Computed values

Calculations on an O atom (of a hydroxyl; neighbours Zn at 2.06 Å (which has 4 O), Zn at 2.07 Å (4 O), In at 2.24 Å (6 O); H at 0.969 Å; 0.97 Å from the defect) at interstitial H (charge -1; as a hydroxyl; nearest metals Zn at 2.6 Å, Zn at 2.7 Å, In at 2.7 Å, In at 2.9 Å and Zn at 3.4 Å) in am-InGaZnO₄ with HSE06 ΔSCF on r²SCAN geometries (remark: a learned potential made the glass; it may ionize in a larger cell; metals trap two of the electrons, and in HSE06 such forms are almost never as stable as charge +1; without the cell's charged background, about 0.2 eV higher per unit of positive charge) yield an O 1s core-level binding energy shift relative to the O average in the defect-free film of 1.93 eV. With PBEsol ΔSCF on r²SCAN+rVV10 geometries, we obtain for an O atom (in CO; bonded to C) of the adsorbed product of the step Ru(dmbd)(CO)3 → Ru(dmbd)(CO)2* + CO* (dmbd = 2,3-dimethylbutadiene) on adsorbate-free Ru(0001) (coverage 0.99 per nm²) (remark: not checked against measurements; the product may have lower forms) a work-function-corrected O 1s binding-energy shift (φ of the adsorbate-free surface added) relative to C-bound O in the free Ru(dmbd)(CO)₃ molecule of -3.61 eV.